First-principles data

formula & space group & system & functional & remark & result \\
\hline
Sn_2 cluster on α-cristobalite SiO$_{2}$(101) (2.4 OSiMe3/nm², 2.4 OH/nm²) & - & adsorbed without reacting with the surface & HSE06+D3(BJ)//r²SCAN+rVV10 & the same calculation in r2SCAN+rVV10 missed its lab check; may include a change of the surface itself; an atom lies within the surface & ΔE(upright or heaped − flat-lying) -0.30 eV \\
WS$_{2}$ (tungsten(IV) sulfide) & - & S primary knock-on atom (PKA), 2H stacking, 3 W nearest neighbours, 0 K, 168-atom cell with r2SCAN+rVV10 lattice parameters, initial velocity roughly 3° from [11$\bar{2}$0], at 47° to a bond, line of flight passing 0.2 Å from the S atom 3.2 Å ahead, individual trajectory for a 24.8 eV recoil & RPBE on r²SCAN geometries & not checked against measurements & trajectory maximum of E$_{pot}$ − E$_{pot}$(perfect crystal) 19.30 eV \\
amorphous In-Ga-Zn oxide (In:Ga:Zn = 4:1:1) & - & O atom (neighbours Ga at 1.88 Å (which has 4 O), Zn at 1.98 Å (4 O), In at 2.12 Å (6 O)), defect-free, quenched sample 7, 1 eV broadening, energy scale calibrated to ZnO's measured peak & LAK with a full core hole on r²SCAN geometries & such values missed their lab check; a learned potential made the glass & photon energy at which the O K-edge absorption cross section first reaches 0.25 Mb 531.95 eV; E$_{centroid}$ (O K-edge XAS, 528–548 eV) 538.39 eV; oxygen K-edge absorption peak energy (1st of 3 peaks) 533.6 eV; O K-edge NEXAFS peak energy (2nd peak out of 3) 536.4 eV; energy of the 3rd of 3 peaks in the O K-edge XAS spectrum 546.8 eV \\
film of Hf$_{0.5}$Zr$_{0.5}$O$_{2}$ on SiO$_{2}$-covered Si(001) & - & O atom (bonded to 3 Zr at 2.02 to 2.45 Å and 1 Hf at 2.22 Å; 2.3 Å from the defect's centre; 2.7 Å into the amorphous Hf0.5Zr0.5O2 from the SiO2/Hf0.5Zr0.5O2 interface nearest the channel's lower face) at an O vacancy (charge +2; 0.9 Å into the amorphous Hf0.5Zr0.5O2 from the SiO2/Hf0.5Zr0.5O2 interface nearest the channel's lower face) in a stack & r²SCAN ΔSCF on HSE06 geometries & atoms' shifts narrowly missed their lab check; one small model of the interface; includes a wider rearrangement of the stack; atoms move off their sites; without the defect, a final state kept from drawing electrons into an empty level; a final state kept from drawing electrons into an empty level & O 1s BE shift vs. the same atom without the defect 0.30 eV \\
gas-phase silylation reaction SnCl$_{2}$ + SiHCl$_{3}$ → Sn(SiCl$_{3}$)Cl + HCl & - & - & PW6B95-D3(BJ)//ωB97X-D3(BJ) & not checked against measurements & ΔH‡(298 K) relative to separated reactants on the singlet surface 126.6 kJ mol⁻¹ \\
4H-SiC & P63mc & interstitial Rh, 4H polytype, charge 0, spin 1/2, about C1 symmetry, nucleus: C with 4 Si at 1.86 to 1.89 Å, 2.74 Å from the atom with the most spin & DD-PBE0 on HSE06 geometries & - & ¹³C Fermi contact term a 16.1 MHz; b(¹³C) (where A∥ = a + 2b) 2.65 MHz; integrated spin magnetization in the atom's Voronoi volume 0.024 electrons \\
Na interstitial in a-HfSiO$_{4}$ & - & total charge +1, E$_{F}$ halfway between the band edges, sample mean over cells with the metal at each cell's lowest-energy site & HSE06 on r²SCAN geometries & not checked against measurements; a learned potential made the glass; the glass settled further in some cells & incorporation energy relative to an isolated Na atom -3.79 eV \\
α-aluminum(III) oxide & R$\bar{3}$c & Zn-H pair (Zn$_\text{Al}$–H$_\text{i}$), spin magnetic moments of 1 and 0 μB in charge states -1 and -2, respectively & DD-r²SCAN & one charge is never the lowest (negative U); the pair isn't bound at some charges; such values missed their lab check & E$_{rel}$ (q = -1, from the q = -2 geometry) 2.21 eV; Huang-Rhys parameter for charge state -1, from the relaxed geometry of charge state -2 44; ħΩ (charge -1, -1/-2 configuration coordinate) 45 meV; E$_{rel}$ (q = -2, from the q = -1 geometry) 2.29 eV; Huang-Rhys parameter for charge state -2, from the relaxed geometry of charge state -1 41; ħΩ (charge -2, -1/-2 configuration coordinate) 51 meV \\
[WO$_{2}$(C$_{7}$H$_{4}$O$_{3}$)(OH)(H$_{2}$O)]⁻ in aqueous solution & - & distorted octahedral, singlet, ligand bound by 1 carboxyl O and 1 phenolic O; ligand, in any protonation state: salicylate & B3LYP-D4/C-PCM with no outer waters & - & W–O_carboxyl bond distance 2.026 Å; phenolic O–W bond distance 2.049 Å; shortest W=O bond length 1.741 Å; longest bond from W to an oxo ligand 1.752 Å; bond length R(W–OH) 1.935 Å; bond length R(W–OH₂) 2.451 Å \\
coherent, periodic (001) multilayer of perovskite-phase SrZrO$_{3}$ and BaZrO$_{3}$ & - & 1:1 cation layers per repeat, no external stress & PBEsol & not checked against measurements & formation energy relative to 0.5 perovskite SrZrO$_{3}$ + 0.5 perovskite BaZrO$_{3}$ 47.5 meV per formula unit \\
amorphous In-Zn oxide (In:Zn = 5:1) & - & O atom (bonded to 3 In and 1 Zn; 3.22 Å from the defect) at an O vacancy (charge +2; the missing O was bonded to 3 In; nearest metals In at 2.1 Å, In at 2.1 Å, In at 2.7 Å, Zn at 3.0 Å and In at 3.8 Å) & LAK on r²SCAN geometries & such values missed their lab check; a learned potential made the glass & C_Q (e²qQ/h) of ¹⁷O 1.40 MHz \\
amorphous gallium zinc oxide with an atomic Ga:Zn ratio of 1:2 & - & O atom (bonded to 1 Ga and 3 Zn; 3.89 Å from the defect) at interstitial H (charge +1; as a hydroxyl; nearest metals Zn at 2.5 Å, Zn at 2.5 Å, Zn at 2.5 Å, Zn at 2.8 Å and Zn at 2.8 Å) & LAK on r²SCAN geometries & such values missed their lab check; a learned potential made the glass & C_Q (e²qQ/h) of ¹⁷O 2.88 MHz \\
Si$_{3}$H$_{8}$* → SiH$_{3}$SiHSiH$_{3}$* + H* on Si-terminated C54-TiSi$_{2}$(111) with 5.9 I/nm² preadsorbed & - & lateral cell area: 1.36 nm² & harmonic transition-state theory on optB88-vdW//rev-vdW-DF2 & the same calculation in rev-vdW-DF2 missed its lab check on clean surfaces' barriers; it may split as it lands; the layer has a lower arrangement that the search missed & log10 of the rate constant of the forward reaction in s⁻¹ at 200 °C -1.5; log10 of the rate constant of the forward reaction in s⁻¹ at 300 °C 0.7; log10 of the rate constant of the forward reaction in s⁻¹ at 400 °C 2.3 \\
Cu(P(CH3)3)Cp adsorbed on Cu(111) & - & - & detailed balance with unit sticking on optB88-vdW//rev-vdW-DF2 & the same calculation in rev-vdW-DF2 missed its lab check on binding energies & lg(k$_{des}$/s⁻¹) at T = 200 °C -2.2; lg(k$_{des}$/s⁻¹) at T = 300 °C 1.1; lg(k$_{des}$/s⁻¹) at T = 400 °C 3.4 \\
(2×1)-reconstructed diamond(100) surface, each dimer carbon bonded to a single H & - & etch step (*C)2(*CH)CH + HF(g) + HF(g) → (*C)2(*CH)CF + HF(g) + H2(g) (HF replacing H, with a second HF as the proton's relay), 1.01 nm² slab model & HSE06-D3(BJ)//r²SCAN+rVV10 & its k-points omit Γ, so the gap may be too wide; the saddle may be that of another motion & calculated band gap of the thin slab at the transition state, including surface states 2.64 eV \\
amorphous Ga2O3 & - & O atom (bonded to 3 Ga; 3.62 Å from the defect) at interstitial H (charge -1; as a hydroxyl; nearest metals Ga at 2.3 Å, Ga at 2.5 Å, Ga at 2.7 Å, Ga at 2.8 Å and Ga at 3.0 Å) & r²SCAN & such values missed their lab check; a learned potential made the glass; metals trap two of the electrons; includes a lasting rearrangement of the glass & C_Q (e²qQ/h) of ¹⁷O 5.82 MHz; quadrupole asymmetry parameter η 0.61 \\
a-InGaZnO (In:Ga:Zn = 3:1:1) & - & In atom (bonded to 5 O; 2.61 Å from the defect) at an O vacancy holding two H (charge +2; as one H on metal and a hydroxyl; the missing O was bonded to 3 In and 1 Zn; nearest metals In at 2.1 Å, In at 2.2 Å, Zn at 2.7 Å, In at 2.7 Å and Zn at 2.9 Å) & r²SCAN & not checked against measurements; a learned potential made the glass; without the cell's charged background, about 0.2 eV higher per unit of positive charge; with the core hole its sign may differ & initial-state contribution to the In 1s binding energy shift from the average over In atoms in the defect-free film 0.32 eV; In 1s binding energy shift in the initial-state approximation, relative to the same atom without the defect 0.01 eV \\
Si(110) surface with all other sites capped by H & - & band of the bend of SiH bonded to Ge and two Si (2 modes per cell) at the reacting site after the step B2H6(g) → BH3* + BH3(g) (at two bonded surface atoms (bare Ge and bare Ge)), A$_{cell}$ = 1.3 nm² & PBEsol & not checked against measurements; the product may have lower forms; rough, from few k-points & in-plane IR intensity per cell (x + y) 580 km/mol \\
Ge (germanium) & - & Bi-C pair (BiGe–CGe), at the measured lattice, charge 0, spin 1/2, about C3v symmetry, nucleus: Ge with 4 Ge at 2.45 Å, 10.5 Å from the atom with the most spin, mean of 3 alike & DD-PBE0 on HSE06 geometries & the isotropic part lacks core polarization & a$_{iso}$(⁷³Ge) -8.04 MHz; ⁷³Ge dipolar hyperfine constant T (A∥ = a$_{iso}$ + 2T) -0.22 MHz \\
hydroxylated m-HfO$_{2}$($\bar{1}$11) with 2.3 terminal and 2.3 bridging OH groups per nm² & - & band of the O-H stretch of hydrogen-bonded OH bonded to two Hf (2 modes per cell) at the reacting site before the step O-H* + MoOCl4 → O-MoOCl3* + HCl, A$_{cell}$ = 1.3 nm² & rev-vdW-DF2 & such values missed their lab check in r2SCAN+rVV10; other bonds also changed, which the equation doesn't show & ω$_{harm}$ (intensity-weighted mean) 2947 1/cm \\
O substituting for C close to the interface of SiO$_{2}$ with the polar 4H-SiC surfaces & - & amorphous SiO$_{2}$ on 4H-SiC(000$\bar{1}$) (C face), interface no. 2, 0.1 Å from the interface into the SiO$_{2}$, site with 4 Si nearest neighbours & HSE06 & one site in one model; this method missed its lab check & ε(+1/0) − E$_{VBM}$, a-SiO$_{2}$ 4.17 eV; energy from the +1/0 transition level up to the amorphous SiO$_{2}$ CBM 3.30 eV \\
ordinary Si–Si bond carrying an added Cl atom near the SiO$_{2}$/Si(001) interface, with the SiO$_{2}$ nitrided & - & depth in Si = 1.2 Å, relative to interface 1 & r²SCAN & one site in one model; the same calculation in HSE06 missed its lab check & ε(+1/-1) − E$_{VBM}$, Si 0.23 eV \\
AlN(10-10), with one OH on each top Al and one H on each top N & - & band of the antisymmetric Al-N stretch of NH bonded to three Al (9 modes per cell), 0.9 nm² cell & r²SCAN+rVV10 & - & ω$_{harm}$ (intensity-weighted mean) 655 1/cm; ω$_{harm}$ (D in place of H) 609 1/cm \\
amorphous gallium zinc oxide with an atomic Ga:Zn ratio of 1:5 & - & Zn atom (bonded to 4 O; 2.37 Å from the defect) at interstitial H (charge -1; as a hydroxyl; nearest metals Zn at 2.4 Å, Zn at 2.4 Å, Zn at 2.5 Å, Ga at 2.6 Å and Zn at 2.8 Å) & HSE06 on r²SCAN geometries & such values missed their lab check; a learned potential made the glass; metals trap two of the electrons, and in HSE06 such forms are almost never as stable as charge +1 & QCC C_Q for Zn-67 30.0 MHz \\
amorphous In2O3 & - & O atom (bonded to 4 In at 2.13 to 2.19 Å), defect-free, quenched sample 7 & LAK on r²SCAN geometries & such values missed their lab check; a learned potential made the glass & C_Q (e²qQ/h) of ¹⁷O -2.40 MHz \\
dissociation of adsorbed Rh(CH$_{2}$CHCH$_{2}$)(CO)$_{2}$ into adsorbed Rh(CH$_{2}$CHCH$_{2}$)(CO) and CO on mixed Al/Rh-terminated RhAl(110) precovered with 15.8 aluminum atoms per nm² & - & lateral cell area: 1.01 nm² & optB88-vdW//rev-vdW-DF2 & the same calculation in rev-vdW-DF2 missed its lab check on clean surfaces' barriers; the surface itself rearranges; it binds differently on the clean surface & transition-state energy relative to that on the clean surface, both referenced to the gas phase 0.93 eV \\
PtAl$_{2}$ (platinum dialuminide) & Fm$\bar{3}$m & fluorite structure, strained along the (100) plane normal with transverse dimensions clamped & r²SCAN & past the first instability in r2SCAN & bond length d of the most stretched Al–Al pair at a tensile strain of 27% 3.746 Å; bond length d of the most stretched Al–Al pair at a tensile strain of 30% 3.834 Å; bond length d of the most stretched Al–Al pair at a tensile strain of 33% 3.923 Å; bond length d of the most stretched Al–Al pair at a tensile strain of 36% 4.011 Å; bond length d of the most stretched Al–Al pair at a tensile strain of 39% 4.100 Å; bond length d of the most stretched Al–Al pair at a tensile strain of 42% 4.188 Å \\
reaction Ir(CO)2* → Ir(CO)* + CO* on Si-terminated IrSi(011) (axes b < a < c) precovered with 15.3 Si per nm² & - & lateral cell area: 1.57 nm² & optB88-vdW//rev-vdW-DF2 & the same calculation in rev-vdW-DF2 missed its lab check on clean surfaces' barriers; the surface itself rearranges; the layer rearranges into a lower form than its reference; an adsorbed state may be short-lived; the barrier may be too high, as the path starts above the reactants' lowest state; the layer is metastable & energy barrier for the surface reaction from the adsorbed initial state 1.03 eV; activation energy of the reverse reaction from the separately adsorbed products 0.89 eV \\
the aqueous cleavage of the Zr-N bond of Zr(OH)3-NHZr(OH)3 (a cluster model of the oxidised surface of a nitride of Zr) by water & - & 3 further explicit waters, in pure water, hydrolysis & ωB97M-V/SMD//B3LYP-D4 & this method missed its lab check; no saddle was found, so a constrained structure stands in for it; includes the metal's uptake of water; the metal may hold too few waters; forms with a further bridge, which can be much lower, were left out & ΔG$_{TS}$ relative to the free reactants for Zr–N bond scission at 25 °C -98.2 kJ mol⁻¹ \\
initially bare tetragonal SrTiO3(001), TiO2-ended, after replacing 7.4 O per nm² by 2 Cl each & - & removal of one surface atom as SrCl2(g), 1.21 nm² cell & rev-vdW-DF2//r²SCAN+rVV10 & not checked against measurements; a rebuilt layer, which a real surface needn't reach; an upper bound & ΔE$_{rem}$ (minimum over sites found, any ligands supplied by the surface) 3.08 eV \\
ZnSe (zinc monoselenide) & - & Se vacancy defect (VSe), spin magnetic moments of 0 and 1 μB in charge states +2 and +1, respectively & DD-r²SCAN & one charge is never the lowest (negative U) & (+1/+2) double donor level above the valence band 2.06 eV; (+1/+2) double donor level below the conduction band 0.75 eV \\
decomposition HCOOH* → HCO* + OH* at 1.6 (EtCp) nm⁻² precoverage on Ir(211) & - & lateral cell area: 1.82 nm² & RPBE//rev-vdW-DF2 & any barrier to entering the layer is left out & transition-state level on the energy profile, with the gas-phase reactant as zero 0.56 eV \\